First-principles data

Q: What does DFT-HSE06 give for HfZr2VN4 [Pmm2]?
A: The maximum spin magnetic moment on a single atom is 2.196 μB.

Q: What does DFT-r2SCAN give for Rb2MnCoF6 [P4/mmm]?
A: The maximum spin magnetic moment on a single atom is 4.610 μB.